Calculated properties

Q: What does DFT-PBEsol give for a (001) thin film of TiGa2 (about 12 Å thick, with In for the outermost Ga)?
A: The DOS within ~0.2 eV of EF is 0.464 states/eV per atom.

Task: estimate the optPBE-vdW result for the CoNi2Cu2Al5 (110) surface (space group P4mm, no. 99) (8.2 Å film).
Answer: DOS within ~0.2 eV of EF 0.434 states/eV per atom and maximum local spin moment 0.490 Bohr magnetons